DFT results

## tetragonal CaCo₂Si₃(105) surface [I4/mmm], NM calculation
r2SCAN results
work function φ: 3.84 eV

## LiTi7N8 [Pmmm]
r2SCAN results
bulk modulus: 271 GPa

## trigonal Fe₂Co₃Ge(11-20) surface [P-3m1]
r2SCAN results
specific surface energy: 2.22 J/m2

## triclinic Cu₂ZnSnTe₃Se(1-10) surface [P1]
r2SCAN+rVV10 results
specific surface energy: 0.53 J/m2

## orthorhombic Nb₁₅MoB₁₆(010) surface [Cmm2]
r2SCAN results
specific surface energy: 3.33 J/m2

## tetragonal SrCa₂F₆ [I4/mmm]
r2SCAN+rVV10 results
magnetic moment per atom: 0.00 μB per atom

## wurtzite ZnTe(21-30) surface
r2SCAN+rVV10 results
specific surface energy: 0.40 J/m2
lab value: ZnTe (F-43m): surface energy = 0.56 J/m² ((110) face, fracture energy, fracture experiments)

## hexagonal Mg₆CdIn(0001) surface [P-6m2]
r2SCAN results
specific surface energy: 0.53 J/m2

## hexagonal Hf₃Co₂Au₃(10-10) surface [P-62m]
r2SCAN results
work function φ: 4.26 eV

## rhombohedral PdPtTe₃ [R-3m]
r2SCAN+rVV10 results
bulk modulus: 64 GPa

## tetragonal KSrTa₂O₆(101) surface [P4/mmm]
r2SCAN+rVV10 results
specific surface energy: 1.52 J/m2

## hexagonal CaTa₄O₁₁ [P6₃22], S at an interstitial site
r2SCAN, against HSE06's band edges results
donor level below the CBM: 2.40 eV
acceptor energy level EA measured from the top of the valence band: 3.44 eV
deepest defect transition level, from the nearer of the VBM and CBM: 2.40 eV

## tetragonal AgBSe₂ [I-42d]
r2SCAN results
mean atomic volume: 19.1 Å3/atom

## trigonal GaGeO₃ [P-31m]
PBEsol results
magnetic moment per atom: 0.00 μB per atom

## monoclinic BaMn₂Si₂O₇(111) surface [C2/c]
r2SCAN+U results
specific surface energy: 0.91 J/m2

## Hf3TiC4 [P4/mmm]
r2SCAN results
crystallographic density Dx: 10.94 g/cm³
formation energy ΔEcp relative to the most competing phases: 43 meV atom⁻¹
crystal binding energy relative to isolated atoms: 7.83 eV/atom
density of states at the Fermi level: 0.12 per eV per atom